Simulation summary

r²SCAN predicts that Ni1 P1 V1 [F$\bar{4}$3m, No. 216] has a calculated band gap of 0.00 eV.
PBE predicts that Cu3 Mg1 O4 [P$\bar{4}$3m, No. 215] (under 16 GPa) has a magnetic moment per atom of 0.28 Bohr magnetons per atom.
PBEsol gives Al1 In1 S3 [P6$_3$/mmc, No. 194] (under uniaxial strain of +1% in the [11$\bar{2}$0] direction, other dimensions fixed) a ⟨d$_{NN}$⟩ of 2.420 Å, a shortest S–X distance (X in the first shell) of 2.281 Å and a maximum distance from S to its first-shell neighbors of 2.661 Å.
PET-OMat-S (machine-learned potential) predicts that Ge1 Ru4 V1 [P$\bar{6}$, No. 174] has an average volume per atom of 14.5 Å3/atom.